DFT results

Calculations on Cu2ZnTiS4 in I-42m with DFT (LDA) yield a m_e* of 1.04 m_0.